Computed values

compound & symmetry & system & method & remark & isotropic component of the phosphorus-31 hyperfine tensor [MHz] & anisotropic part of the ³¹P hyperfine tensor, (A∥ − a_iso)/2 [MHz] \\
\hline
alpha-quartz SiO2 & P3221 & F on O's site next to P on Si's site, charge -1, spin 1/2, about C1 symmetry, nucleus: P with 3 O at 1.62 to 1.74 Å and 1 Si at 2.47 Å, part of the defect and with the most spin & DD-PBE0 on HSE06 geometries & this charge is never the stable one; the isotropic part lacks core polarization & 835 & 127 \\
zinc-blende GaP & F-43m & interstitial H, charge 0, spin 1/2, about C3v symmetry, nucleus: P with 4 Ga at 2.36 to 2.37 Å, 2.37 Å from the atom with the most spin, mean of 3 alike & PBEsol on HSE06 geometries & this charge is never the stable one; the isotropic part lacks core polarization; in a test radical the isotropic part was over 25% off the all-electron value & 68.3 & 11.4 \\